orthorhombic CaPdAl [Pbcm], after r2SCAN structural relaxation, unit cell with c < a < b by DFT (r2SCAN) → ρ₀λ product along a (constant mean free path approximation) 44.0 ×10⁻¹⁶ Ω m², resistivity–mean free path product for transport along b, constant-λ approximation 13.6 ×10⁻¹⁶ Ω m², (ρ₀λ)_c, constant mean free path 21.0 ×10⁻¹⁶ Ω m², ratio λ/⟨σ⟩ of mean free path to direction-averaged conductivity (constant λ) 20.9 ×10⁻¹⁶ Ω m²
wurtzite GaN with Ge on 18.8% of the cation sites and compensating vacancies on 6.25% of the cation sites, stress-free, one quasi-random Ga36Ge9N48 cell, single domain by hybrid DFT (HSE06) (remark: not checked against measurements) → elastic stiffness C11 330 GPa, elastic stiffness C12 116 GPa, elastic stiffness C13 85 GPa, elastic stiffness C33 355 GPa, elastic stiffness C44 92 GPa